DFT results

Compound; Space group; Method; Result
Al3Co2PtZr3; P-62m, #189; r2SCAN; "lightness in the CIE L*a*b* color space 81; CIELAB a* (+ red, − green) -2; b* (CIELAB color) 3; chroma C* 4"
MgMn2Pd9; P4/mmm, #123; r2SCAN; "per-atom electron population of the occupied Mn(3d) states 5.4; occupied Mn 3d band center relative to the Fermi level -2.93 eV; per-atom electron population of the occupied Pd(4d) states 9.4; occupied Pd 4d band center relative to the Fermi level -2.65 eV"
C11H8FeN4O7; P-1, #2; r²SCAN+rVV10; "elastic tensor component C44 10.9 GPa; elastic tensor component C55 8.6 GPa; elastic tensor component C66 4.8 GPa; elastic tensor component C14 -1.6 GPa; elastic tensor component C15 2.3 GPa; elastic tensor component C16 0.2 GPa"
Rb3ZnBr5; Pnma; r²SCAN+SOC; "valence-band spin-splitting energy 0.00 meV; coefficient α of the SOC-induced valence-band spin splitting 0.00 eV Å; spin splitting ΔCB 0.00 meV; conduction band spin splitting parameter αc 0.00 eV Å"
Co2Ga5Y; Immm, #71; r2SCAN; "elastic tensor component C44 37.4 GPa; elastic tensor component C55 44.6 GPa; elastic tensor component C66 62.5 GPa"
MnNa3Rh2Se6; C2/m, #12; r2SCAN; heat of formation -0.88 eV per atom
Rb2KRhCl6; P-3m1; r²SCAN+rVV10; "effective mass of holes in the a–b plane 5.8 m₀; effective mass of holes in the c direction 45 m₀"
La5Si2As2; Cmce; r²SCAN+rVV10; heat of formation -1.20 eV per atom